{"compound": "CaZnSn", "space_group": "F-43m, No. 216", "method": "vdW-DF", "average DOS within approximately ±0.2 eV of the Fermi level [states/eV per atom]": 0.114, "directionally averaged bare plasma frequency [eV]": 1.834, "direction-averaged resistivity scaling figure of merit (ρ0λ) [10⁻¹⁶ Ω m²]": 77.37}